Computed values

Ba2LaCu2BiO7 [Pmm2] was studied in PBEsol (remark: doubtful), where its b equals 12.80 angstrom.
CdPbSe2 [R-3m, no. 166] (under biaxial strain of +3% in the (0001) plane, other dimensions fixed) was studied in r2SCAN, where its average distance from each atom to its closest neighbor equals 2.997 angstrom, its minimum distance from Se to its nearest neighbors equals 2.926 angstrom and its maximum distance from Se to its first-shell neighbors equals 3.118 angstrom.
Within PBE, GeN2Sn [R-3m, no. 166] (remark: without LO-TO splitting) is found to have a maximum zone-center phonon frequency (no LO-TO splitting) of 492 1/cm.
zinc blende MgSe was studied in PBE+U, where its calculated band gap Eg equals 2.54 eV. Experiment gives it a band gap of 4.05 eV (zinc blende, 300 K).
CInNbS [R3m, no. 160] was studied in PET-OMat-S (machine-learned potential), where its cell volume per atom equals 17.8 Å³/atom.
Within MACE-MPA-0 (machine-learned potential), Co2Cu7Fe3 [P-4m2, no. 115] (under 4 GPa pressure) is found to have a cell volume per atom of 11.6 Å³/atom.
HfO4V [P4/mmm, no. 123] (under 9 GPa pressure) was studied in PBE, where its density of states within about 0.2 eV of the Fermi energy equals 0.271 states/eV per atom, its spin polarization P close to the Fermi level equals 100 % and its maximum spin magnetic moment on a single atom equals 1.219 μB.
AlWCo4 [F-43m] was studied in MACE-MPA-0 (machine-learned potential), where its E_form equals -0.07 eV per atom.
Within PET-MAD-S 1.6 (machine-learned potential), Ge5SiTaW2 [Cm, no. 8] (remark: without LO-TO splitting) is found to have a maximum zone-center phonon frequency (no LO-TO splitting) of 312 1/cm.
Within PET-OMat-S (machine-learned potential), C2Si [P3m1, no. 156] is found to have a cell volume per atom of 9.0 Å³/atom.
Within PBE, C3Ge4Si7 [R3m, no. 160] (-3% (0001) biaxial strain) is found to have an a-axis length of 3.459 angstrom, a cell length c of 63.93 angstrom, a mass per unit volume of 3.935 g/cc, an average distance from each atom to its closest neighbor of 2.105 angstrom, a minimum distance from Ge to its nearest neighbors of 2.284 angstrom and a maximum distance from Ge to its first-shell neighbors of 2.403 angstrom.
Within r2SCAN, Mn4P [Pm-3m] (remark: not the ground state) is found to have a density of states within about 0.2 eV of the Fermi energy of 0.569 states/eV per atom, a spin polarization P close to the Fermi level of -44.90 % and a maximum spin magnetic moment on a single atom of 4.244 μB.